{"formula": "La2MnAgAs2O2", "sg": "P-4m2", "xc": "r2SCAN meta-GGA", "d ln μ/d ln V of the magnetic moment μ": 0.34, "bulk modulus of elasticity [GPa]": 71.7}